DFT results

We ran PBEsol on r2SCAN+rVV10 geometries on a free-standing (101) film of 5 cation layers cut from tetragonal (P42/nmc) ZrO2 (indexed on a 3.6 × 3.6 × 5.2 Å cell, at -3% biaxial strain, bare) (remark: not checked against measurements) and found that its surface energy σ (mean of both faces, relative to the equally strained crystal) is 1.05 J m-2, its energy relative to the unstrained bulk monoclinic (P21/c) phase is 370.7 meV per cation, its ΔE_bulk of the parent crystal at the same strain vs. the strain-free m-phase (P21/c) is 90.8 meV per cation and its size of the vacuum-level shift from one face to the other is 0.01 eV.
We ran RPBE//rev-vdW-DF2 on the (101) surface plane of dinickel silicide (Ni2Si) (Pnma, orthorhombic) (outer planes as cut: Ni/Si/Ni/Ni at depths of 0.0/0.3/0.5/0.6 Å, axes: 5.0 × 3.7 × 7.0 Å) (remark: not checked against measurements) and found that its surface energy σ is 1.65 J m-2.
We ran one-shot HSE06 on r2SCAN+rVV10 orbitals and geometries on a free-standing (110) film of 6 cation layers cut from tetragonal (P42/nmc) HfO2 (indexed on a 3.6 × 3.6 × 5.2 Å cell, at +1.5% biaxial strain, bare, held to its symmetry) (remark: not checked against measurements; keeps its phase only while its symmetry is held) and found that its surface energy σ (mean of both faces, relative to the equally strained crystal) is 1.97 J m-2 and its energy relative to the unstrained bulk monoclinic (P21/c) phase is 722.2 meV per cation.
We ran one-shot HSE06 on r2SCAN+rVV10 orbitals and geometries on a free-standing (111) film of 4 cation layers cut from polar orthorhombic (Pca21) Hf0.5Zr0.5O2 (polar axis c, Hf and Zr in alternate planes, with 4 H2O taken up on each face and 1 × (H⁺ taken off on the positive face and H⁺ added on the negative face) per 45 Å² cell) (remark: not checked against measurements) and found that its surface energy σ (mean of both faces, relative to the crystal and free H2O at 0 K) is -0.17 J m-2, its relative energy (references: bulk monoclinic P21/c and free H2O, 0 K) is 7.3 meV per cation, its bulk energy of the parent phase with respect to monoclinic P21/c bulk is 66.1 meV per cation and its total adsorption energy E_ads of H2O per cell, referenced to the clean film (negative = exothermic) is -8.131 eV.
We ran RPBE on rescaled PBEsol geometries on the (4 3 -1) surface of Mo (Im-3m) (unreconstructed, vicinal to (110)) (remark: not checked against measurements) and found that its surface energy σ is 2.81 J m-2.
We ran DFT-PBEsol on the (465) surface plane of aluminium (Al) (Fm-3m, cubic) (unreconstructed, vicinal to (111)) (remark: not checked against measurements) and found that its surface energy σ is 1.06 J m-2. In the lab, Al (Fm-3m) shows a mean surface energy of 1.08 J/m² (solid at melting point).
We ran RPBE on rescaled PBEsol geometries on the (331) surface of Cu (Fm-3m) (unreconstructed, vicinal to (111)) (remark: not checked against measurements) and found that its surface energy σ is 1.27 J m-2. Measurements on Cu (fcc, Fm-3m) find a mean surface energy of 1.7 J/m².
We ran optB88-vdW//rev-vdW-DF2 on the (010) surface plane of titanium disilicide (TiSi2) (Fddd, orthorhombic) (outer planes as cut: Ti/Si/Si/Ti at depths of 0.0/0.7/1.4/2.1 Å, axes: 4.8 × 8.3 × 8.5 Å) (remark: not checked against measurements; in this method the crystal is unstable against its neighbouring phases) and found that its surface energy σ (at mid-range chemical potentials) is 2.50 J m-2.
We ran r2SCAN+rVV10 on rescaled PBEsol geometries on the (4 3 -1) surface of MoSi2 (C11b structure, unreconstructed, vicinal to (110), lowest-energy edge termination in PBEsol at midway chemical potentials, whose least coordinated atom is Si with 5 neighbours, stoichiometric) (remark: not checked against measurements) and found that its surface energy σ is 2.67 J m-2.
We ran optB88-vdW//rev-vdW-DF2 on the (101) surface plane of Rh2Si (Pnma, orthorhombic) (outer planes as cut: Rh/Si/Rh/Rh at depths of 0.0/0.2/0.6/1.4 Å, axes: 5.5 × 3.9 × 7.4 Å) (remark: not checked against measurements) and found that its surface energy σ is 2.27 J m-2.
When the (110) surface plane of AlMo3 (Pm-3n, cubic) (outer planes as cut: Mo2/Mo2/Mo2/Al2 at depths of 0.0/0.9/1.8/2.6 Å) is calculated with optB88-vdW//rev-vdW-DF2 (remark: not checked against measurements), the surface energy σ (at mid-range chemical potentials) is 3.47 J m-2.
We ran one-shot HSE06 on r2SCAN+rVV10 orbitals and geometries on an isolated slab of 7 cation layers cleaved from bulk rutile GeO2 (P42/mnm) along the (101) plane (bare) (remark: not checked against measurements) and found that its surface energy σ (mean of both faces) is 1.60 J m-2 and its energy relative to bulk rutile (P42/mnm) is 330.7 meV per cation.
When the (112) surface of VAl3 (I4/mmm) (axes: 3.8 × 3.8 × 8.3 Å) is calculated with rev-vdW-DF2 (remark: not checked against measurements), the surface energy σ is 1.71 J m-2.
When the (101) surface plane of nickel monosilicide (NiSi) (Pnma, orthorhombic) (outer planes as cut: Si/Si/Si/Si at depths of 0.0/0.6/1.4/2.0 Å, axes: 5.2 × 3.4 × 5.6 Å) is calculated with r2SCAN+rVV10//rev-vdW-DF2 (remark: not checked against measurements), the surface energy σ (at mid-range chemical potentials) is 2.71 J m-2.
We ran r2SCAN+rVV10 on a freestanding corundum-type Al2O3 (α phase, R-3c) nanosheet with (11-20) faces and a thickness of 6 cation layers (indexed on a 4.8 × 4.8 × 13.0 Å cell, with 4 HF taken up on each face per 36 Å² cell) (remark: not checked against measurements) and found that its surface energy σ (mean of both faces, relative to the crystal and free HF at 0 K) is -1.31 J m-2, its relative energy (bulk R-3c corundum plus free HF at 0 K taken as zero) is -241.6 meV per cation and its reaction energy per HF taken up by the bare film (negative if exothermic) is -2.130 eV.
We ran r2SCAN on r2SCAN+rVV10 geometries on a free-standing (10-10) film of 7 cation layers cut from α (corundum, R-3c) Ga2O3 (indexed on a 5.0 × 5.0 × 13.4 Å cell, bare) (remark: not checked against measurements) and found that its surface energy σ (mean of both faces) is 1.75 J m-2, its energy relative to the bulk β (C2/m) phase is 550.5 meV per cation, its energy of the crystal that it was cut from relative to the bulk β (C2/m) phase is 28.6 meV per cation and its size of the vacuum-level shift from one face to the other is 0.00 eV.
When a (110) slab in vacuum with 12 cation layers cleaved from bulk rock-salt ZnO (space group Fm-3m) (bare) is calculated with r2SCAN+rVV10 (remark: not checked against measurements), the surface energy σ (mean of both faces) is 2.02 J m-2, the excess energy over wurtzite bulk (P63mc) is 417.4 meV per cation, the energy of the crystal that it was cut from relative to the bulk wurtzite (P63mc) phase is 148.0 meV per cation and the size of the vacuum-level shift from one face to the other is 0.00 eV.
We ran RPBE on rescaled PBEsol geometries on the (112) surface plane of nickel disilicide (NiSi2) (fluorite structure, unreconstructed, terrace ending in a whole Si-Ni-Si layer, vicinal to (111), second lowest-energy edge termination in PBEsol at midway chemical potentials, whose least coordinated atom is Si with 5 neighbours, with 1 more Si atom per period than the crystal and its terraces would have) (remark: not checked against measurements) and found that its surface energy σ (chemical potentials midway between the pure elements' limits) is 1.23 J m-2.
We ran RPBE on rescaled PBEsol geometries on the (301) surface plane of iridium (Ir) (Fm-3m, cubic) (unreconstructed, vicinal to (100)) (remark: not checked against measurements) and found that its surface energy σ is 2.78 J m-2.
When a free-standing (010) film of 3 cation layers cut from brookite (Pbca) TiO2 (indexed on a 9.2 × 5.4 × 5.1 Å cell, bare) is calculated with HSE06 on r2SCAN+rVV10 geometries (remark: not checked against measurements), the surface energy σ (mean of both faces) is 0.89 J m-2 and the size of the vacuum-level shift from one face to the other is 0.00 eV.
We ran LDA on r2SCAN+rVV10 geometries on a freestanding (111) film of cubic-phase CeO2 (fluorite, space group Fm-3m) with a thickness of 2 cation layers (bare) (remark: not checked against measurements) and found that its surface energy σ (mean of both faces) is 1.01 J m-2, its energy relative to the bulk cubic (fluorite, Fm-3m) phase is 808.0 meV per cation and its size of the vacuum-level shift from one face to the other is 0.00 eV.
We ran r2SCAN+rVV10//rev-vdW-DF2 on the (111) surface plane of iridium monosilicide (IrSi) (Pnma, orthorhombic) (outer planes as cut: Si/Ir/Ir/Si at depths of 0.0/0.8/1.1/1.9 Å, axes: 5.6 × 3.3 × 6.3 Å) (remark: not checked against measurements; the surface reconstructs far from this termination) and found that its surface energy σ is 2.69 J m-2.
We ran r2SCAN+rVV10 on a free-standing (01-11) film of 6 cation layers cut from hexagonal (P-3m1) La2O3 (indexed on a 3.9 × 3.9 × 6.1 Å cell, bare) (remark: not checked against measurements) and found that its surface energy σ (mean of both faces) is 0.93 J m-2, its energy relative to the bulk hexagonal (P-3m1) phase is 265.3 meV per cation and its size of the vacuum-level shift from one face to the other is 0.00 eV.